| formula | space group | experiment | functional | result |
|---|---|---|---|---|
| Gd2Si2O7 | Pnma | Gd2Si2O7 (phase not stated): density 5.34 g/cm³ | r²SCAN | calculated density 5.51 g/cc; formation energy ΔE_cp relative to the most competing phases -23 meV/atom; cohesive energy 6.81 eV atom⁻¹ |
| Co8WO32S7 | Cmm2 | - | r²SCAN+U | calculated density 4.20 g/cc; formation energy ΔE_cp relative to the most competing phases 18 meV/atom |
| AlBeZnLiSe4 | Pc | - | r²SCAN+rVV10 | calculated density 4.18 g/cc; formation energy ΔE_cp relative to the most competing phases 21 meV/atom; cohesive energy 3.76 eV atom⁻¹ |
| Sn4ZnPt5Pd4Lu5 | I-4 | - | r²SCAN | calculated density 12.96 g/cc; formation energy ΔE_cp relative to the most competing phases 44 meV/atom; cohesive energy 5.20 eV atom⁻¹; density of states at the Fermi energy 0.42 per eV per atom |
| Ti13Mg3C8 | Pm-3m | - | r²SCAN | calculated density 4.06 g/cc; formation energy ΔE_cp relative to the most competing phases 119 meV/atom; cohesive energy 5.92 eV atom⁻¹; density of states at the Fermi energy 0.52 per eV per atom |
| Ag8Pt42Ni21Mg | P3m1 | - | r²SCAN | calculated density 16.50 g/cc; formation energy ΔE_cp relative to the most competing phases 18 meV/atom; cohesive energy 5.15 eV atom⁻¹; density of states at the Fermi energy 0.57 per eV per atom |
| LuTi30C31 | R-3 | - | r²SCAN | calculated density 5.18 g/cc; formation energy ΔE_cp relative to the most competing phases 19 meV/atom; cohesive energy 7.09 eV atom⁻¹; density of states at the Fermi energy 0.13 per eV per atom |
| Li12Mg3Hf2Zr7N18 | C2/m | - | r²SCAN | calculated density 5.32 g/cc; formation energy ΔE_cp relative to the most competing phases 8 meV/atom; cohesive energy 5.28 eV atom⁻¹ |
| CoMn4V3 | Im-3m | - | r²SCAN | calculated density 6.97 g/cc; formation energy ΔE_cp relative to the most competing phases 10 meV/atom; cohesive energy 4.17 eV atom⁻¹; density of states at the Fermi energy 0.76 per eV per atom |
| KSc5Ir4Ag2 | P4/mmm | - | r²SCAN | calculated density 9.20 g/cc; cohesive energy 5.36 eV atom⁻¹; density of states at the Fermi energy 0.292 per eV per atom |
| RhFe2BO6 | Pnma | - | r²SCAN+U | calculated density 5.49 g/cc; formation energy ΔE_cp relative to the most competing phases 47 meV/atom |
| Zr8CsSe9 | P-6m2 | - | r²SCAN | calculated density 6.72 g/cc; cohesive energy 5.35 eV atom⁻¹; density of states at the Fermi energy 0.241 per eV per atom |
| Ac4SbSi2O8F | P2_1/m | - | r²SCAN | calculated density 7.13 g/cc; formation energy ΔE_cp relative to the most competing phases 34 meV/atom; cohesive energy 6.46 eV atom⁻¹ |
| wurtzite GaAs | P6_3mc | GaAs (zincblende, F-43m): density 5.32 g/cm³ (300 K), cohesive energy 155 kcal/mol | r²SCAN | calculated density 5.27 g/cc; formation energy ΔE_cp relative to the most competing phases 11 meV/atom; cohesive energy 3.29 eV atom⁻¹ |
| NaTa3N4 | P-3m1 | - | r²SCAN+rVV10 | calculated density 11.64 g/cc; formation energy ΔE_cp relative to the most competing phases 170 meV/atom; cohesive energy 6.79 eV atom⁻¹; density of states at the Fermi energy 0.04 per eV per atom |
| GeV2O7 | P-421m | - | r²SCAN | calculated density 3.26 g/cc; formation energy ΔE_cp relative to the most competing phases 45 meV/atom; cohesive energy 5.55 eV atom⁻¹ |
| CuHf32C28S8 | P3m1 | - | r²SCAN | calculated density 10.98 g/cc; formation energy ΔE_cp relative to the most competing phases 35 meV/atom; cohesive energy 7.64 eV atom⁻¹; density of states at the Fermi energy 0.11 per eV per atom |
| rock-salt SnTe | Fm-3m | density 6.5 g/cm³, cohesive energy 568 kJ/mol (heats of formation) | r²SCAN+rVV10 | calculated density 6.45 g/cc; formation energy ΔE_cp relative to the most competing phases -39 meV/atom; cohesive energy 3.27 eV atom⁻¹ |
| ReBa2KO6 | P2_1/c | - | r²SCAN | calculated density 6.07 g/cc; formation energy ΔE_cp relative to the most competing phases -28 meV/atom; cohesive energy 5.43 eV atom⁻¹ |
| GaNi2ReTi2 | P-3m1 | - | GGA-PBEsol | calculated density 9.83 g/cc; formation energy ΔE_cp relative to the most competing phases 24 meV/atom; density of states at the Fermi energy 0.39 per eV per atom |
| ZnIrOsTa | F-43m | - | r²SCAN | calculated density 17.63 g/cc; formation energy ΔE_cp relative to the most competing phases -8 meV/atom; cohesive energy 6.63 eV atom⁻¹; density of states at the Fermi energy 0.04 per eV per atom |
| MoSi2N4 | P6_3/mmc | - | r²SCAN+rVV10 | calculated density 4.85 g/cc; formation energy ΔE_cp relative to the most competing phases -60 meV/atom; cohesive energy 6.13 eV atom⁻¹ |
| AlTa3Si5 | C2 | - | GGA-PBEsol | calculated density 8.98 g/cc; formation energy ΔE_cp relative to the most competing phases 8 meV/atom; density of states at the Fermi energy 0.20 per eV per atom |
| Pd2Ag3 | Immm | - | r²SCAN+rVV10 | calculated density 11.18 g/cc; formation energy ΔE_cp relative to the most competing phases 16 meV/atom; cohesive energy 3.74 eV atom⁻¹; density of states at the Fermi energy 0.32 per eV per atom |